DFT results

According to r2SCAN meta-GGA, a neutral Te vacancy in Sc2GaTe [Cmcm] has a change in net spin moment caused by a single vacancy of 0.00 μB.
According to r2SCANh, the neutral point defect Vac_O in copper cadmium vanadium oxide (CuCdVO4) [Cmcm] has a change in net spin moment caused by a single vacancy of 0.00 μB.
According to r2SCAN+rVV10, the neutral point defect V_Sb in LaSb3Se6 [P2_1/m] has a change in net spin moment caused by a single vacancy of 0.00 μB.
According to r2SCAN+U, a neutral Ti vacancy in MgZnNiMnTi4O12 [P1] has a change in net spin moment caused by a single vacancy of 0.00 μB.
At the r2SCAN meta-GGA level, the neutral point defect V_Al in silver gallium aluminum selenide (Ag2GaAlSe4) [I-4] shows a change in net spin moment caused by a single vacancy of 0.98 μB.
At the r2SCAN meta-GGA level, the neutral point defect V_Zn in Pr-Pt-Zn compound PrPt2Zn4 [P4_2/mnm] (remark: 4f moments left out) shows a change in net spin moment caused by a single vacancy of 0.00 μB.
According to r2SCAN+rVV10, the neutral point defect V_Ga in sodium gallium telluride (NaGaTe2) [I4/mcm] has a change in net spin moment caused by a single vacancy of 1 μB.
At the r2SCAN+rVV10 level, the neutral point defect V_Se in zinc aluminum selenide (Zn3Al2Se6) [C2] shows a change in net spin moment caused by a single vacancy of 0.00 μB.
At the r2SCAN meta-GGA level, a neutral Mo vacancy in MoSBr [F-43m] shows a change in net spin moment caused by a single vacancy of 0.00 μB.
According to r2SCAN meta-GGA, the neutral point defect Vac_Cu in Cu3VTe3Se [R3m] has a change in net spin moment caused by a single vacancy of 0.00 μB.
According to r2SCAN meta-GGA, the neutral point defect V_O in indium ruthenium oxide (InRuO4) [P2/c] has a change in net spin moment caused by a single vacancy of 0.32 μB.
According to r2SCAN meta-GGA, the neutral point defect V_N in hafnium tin nitride (Hf3SnN) [Cmcm] has a change in net spin moment caused by a single vacancy of 0.00 μB.
At the r2SCAN+rVV10 level, the neutral point defect V_O in rubidium lead oxide (Rb2Pb2O3) [I2_13] shows a change in net spin moment caused by a single vacancy of 0.00 μB.
At the r2SCAN meta-GGA level, the neutral point defect V_N in strontium calcium indium nitride (SrCaInN) [Cmcm] shows a change in net spin moment caused by a single vacancy of 0.00 μB.
According to r2SCAN meta-GGA, the neutral point defect V_O in iridium molybdenum oxide (IrMoO6) [P2_1/c] has a change in net spin moment caused by a single vacancy of 2.23 μB.
At the r2SCAN+U level, the neutral point defect V_O in zinc nickel oxide (ZnNiO2) [R-3m] shows a change in net spin moment caused by a single vacancy of 0.00 μB.